First-principles data

Hg3BeS4 [I-42m]
functional: r²SCAN shifted to the HSE06 gap
calculated E_onset − Eg: 0.03 eV
direct absorption onset at α = 10 μm⁻¹: 2.72 eV
direct contribution to the absorption coefficient at 589 nm: 6.5 per μm
maximum theoretical PV efficiency for a 0.5-micrometer-thick absorber (direct absorption only): 31.7 %

CsGdMnO3 [Cmcm, orthorhombic]
functional: r²SCAN+U
occupation n_5p per Cs atom: 5.9
mean energy of the filled cesium 5p states measured from the valence band edge: -8.94 eV
occupation n_5d per Gd atom: 1.3
mean energy of the filled gadolinium 5d states measured from the valence band edge: -3.53 eV
occupation n_4f per Gd atom: 7.1
mean energy of the filled gadolinium 4f states measured from the valence band edge: -3.39 eV